Simulation summary

With r²SCAN + T-matrix and Boltzmann transport, we obtain for Se-site Sn in zinc-blende ZnSe (F$\bar{4}$3m) (neutral defect with 2 unpaired electrons) (remark: this method missed its lab check; leaves out scattering by the defect's spin or reorientation; rough, as its electronic state depends on the k-points; rough, as a distortion around the defect is nearly unstable) a lattice thermal conductivity at 300 K for a defect concentration of 1 × 10¹⁷ cm⁻³ of 18.1 W/(m·K), a lattice thermal conductivity at 300 K for a defect concentration of 1 × 10¹⁸ cm⁻³ of 17.3 W/(m·K), a phononic thermal conductivity at 300 K with 1 × 10¹⁹ defects per cubic centimetre of 14.3 W/(m·K), a phonon thermal conductivity at 300 K and a defect density of 1 × 10²⁰ cm⁻³ of 7.96 W/(m·K) and a κ$_{lat}$(300 K) at a defect concentration of 1×10²¹ cm⁻³ of 2.43 W/(m·K).
With r²SCAN + T-matrix and Boltzmann transport, we obtain for an Au interstitial defect in β-Si$_3$N$_4$ (defects of charge +1 at 1×10²⁰ cm⁻³, no scattering by free electrons or holes, mean over crystal directions) (remark: this method missed its lab check on dopants that give free carriers; the defect's scattering is probably a little low; this method makes the pure crystal's conductivity far too high) a LTC at 300 K with the defect modelled as massless and altering only the interatomic force constants of 164 W/(m·K).
With r²SCAN + T-matrix and Boltzmann transport, we obtain for As on O's site in monoclinic HfO2 (P21/c) (threefold O site, charge +1, As relaxed off the site, like an interstitial beside a vacancy, no free-carrier scattering, averaged over directions) (remark: this method missed its lab check on dopants that give free carriers; the defect's scattering is probably a little low; the host's anharmonic force constants fit less well than usual) a lattice thermal conductivity at 300 K for a defect concentration of 1 × 10¹⁷ cm⁻³ of 13.0 W/(m·K), a lattice thermal conductivity at 300 K for a defect concentration of 1 × 10¹⁸ cm⁻³ of 13.0 W/(m·K), a phononic thermal conductivity at 300 K with 1 × 10¹⁹ defects per cubic centimetre of 12.4 W/(m·K), a phonon thermal conductivity at 300 K and a defect density of 1 × 10²⁰ cm⁻³ of 9.31 W/(m·K) and a κ$_{lat}$(300 K) at a defect concentration of 1×10²¹ cm⁻³ of 4.46 W/(m·K).
Calculations on O-site Se in rutile SnO$_2$ (charge q = 0, with off-site relaxation of Se, n$_{def}$ = 1×10²⁰ cm⁻³, avg. over directions) with r²SCAN + T-matrix and Boltzmann transport (remark: this method missed its lab check) yield a phonon thermal conductivity at 300 K with mean free paths limited to 20 nm by boundary scattering of 9.67 W/(m·K), a phonon thermal conductivity at 300 K with mean free paths limited to 100 nm by boundary scattering of 16.4 W/(m·K) and a phonon thermal conductivity at 300 K with mean free paths limited to 1000 nm by boundary scattering of 24.7 W/(m·K).
Calculations on In on C's site in 3C-SiC (F-43m) (charge +1, 2 unpaired electrons, no free-carrier scattering) with PBEsol (partly with r²SCAN force constants) + T-matrix and Boltzmann transport (remark: the same calculation in r2SCAN missed its lab check on dopants that give free carriers; the defect's scattering is probably a little low; leaves out scattering by the defect's spin or reorientation; may not be converged in the phonon mesh; rough, as it's largely extrapolated to long waves; rough, as its electronic state depends on the k-points) yield a κ$_{lat}$(300 K) at a defect concentration of 1×10²¹ cm⁻³ of 38.0 W/(m·K).
Calculations on Be-site Ga in wurtzite BeO (P6$_3$mc) (defects of charge -1 at 1×10²⁰ cm⁻³, no scattering by free electrons or holes, mean over crystal directions) with PBEsol (partly with r²SCAN force constants) + T-matrix and Boltzmann transport (remark: the same calculation in r2SCAN missed its lab check on dopants that give free carriers; the defect's scattering is probably a little low) yield a phonon thermal conductivity at 300 K with mean free paths limited to 20 nm by boundary scattering of 37.7 W/(m·K), a phonon thermal conductivity at 300 K with mean free paths limited to 100 nm by boundary scattering of 68.8 W/(m·K) and a phonon thermal conductivity at 300 K with mean free paths limited to 1000 nm by boundary scattering of 93.6 W/(m·K).
With HSE06 (partly with r²SCAN force constants) + T-matrix and Boltzmann transport, we obtain for Sr on Ga's site in ZnInGaO4 (R3m) (ordered model, charge -1, no free-carrier scattering, 1e20 defects/cm³, averaged over directions) (remark: the same calculation in r2SCAN missed its lab check on dopants that give free carriers; the real, disordered material conducts heat much less well) a phonon thermal conductivity at 300 K with the defect's mass mismatch but unchanged force constants of 24.5 W/(m·K).
With r²SCAN + T-matrix and Boltzmann transport, we obtain for Ti on Ga's site in zinc-blende GaAs (F-43m) (neutral, 1 unpaired electron, 1e20 defects/cm³) (remark: this method missed its lab check; leaves out scattering by the defect's spin or reorientation) a phonon thermal conductivity at 300 K with mean free paths limited to 20 nm by boundary scattering of 6.03 W/(m·K), a phonon thermal conductivity at 300 K with mean free paths limited to 100 nm by boundary scattering of 11.9 W/(m·K) and a phonon thermal conductivity at 300 K with mean free paths limited to 1000 nm by boundary scattering of 19.9 W/(m·K).